* V₄Bi₆CaO₂₀ [P1̄, No. 2], Mo at the vanadium position (Mo_{V}), site 2i at 0.06 0.27 0.76, in the growth that favours it most: r2SCAN with HSE06 band edges formation energy for EF in the middle of the band gap -0.26 eV
* IrZr₃ [I4̄2m, No. 121]: DFT-r2SCAN lowest plasmon energy 15.92 eV, hyperbolic window width 0.00 eV
* Fd-3m C(100) on I-42d MgSiAs2(001): r2SCAN+rVV10 with HSE06 band edges ΔEv (C relative to MgSiAs₂) -1.20 eV, ΔEc (C relative to MgSiAs₂) 2.35 eV
* Ni₄Co₄Fe [I4/mmm, No. 139]: r2SCAN with spin–orbit coupling magnetocrystalline anisotropy K 1.01 MJ/m³, MCA energy 0.068 meV per magnetic atom, anisotropy field 1.6 T, magnetic hardness parameter 0.73, upper limit of the energy product 472 kJ/m³